Simulation summary

| Compound | Symmetry | Theory | Atomic volume [Å³ per atom] |
|---|---|---|---|
| intermetallic Pd4Zn2CdSn | P4/mmm, No. 123 | HSE | 15.9 |